Simulation summary

Task: estimate the r²SCAN result for tetragonal Mg$_{2}$Ir$_{5}$AlB$_{2}$ [P4/mbm].
Answer: volume 12.8 Å³/atom

Q: What does r²SCAN give for orthorhombic SrSn$_{2}$O$_{3}$ [Pcca]?
A: The volume is 23.7 Å³/atom.